Calculated properties

When the He interstitial in monoclinic Hf₈C₃N₂ (C2/m) is calculated with DFT (r2SCAN) (remark: in a cell of 13 atoms), the binding energy of one added He atom is -2.62 eV and the volume that one added He atom takes up is 4.6 Å³.
We ran DFT (r2SCAN) on the He interstitial in GdFeO3-type NaPaO₃ (remark: in a cell of 20 atoms) and found that its binding energy of one added He atom is -0.69 eV and its volume that one added He atom takes up is 7.6 Å³.
When the He interstitial in MgZn2-type ZrRu₂ is calculated with DFT (r2SCAN) (remark: in a cell of 12 atoms), the binding energy of one added He atom is -3.16 eV and the volume that one added He atom takes up is 5.3 Å³.
We ran DFT (r2SCAN) on the He interstitial in orthorhombic Th₂RhP (Cmcm) and found that its binding energy of one added He atom is -1.75 eV, its volume that one added He atom takes up is 5.5 Å³ and its change of the cell's net moment with one He atom added is 0.00 μB.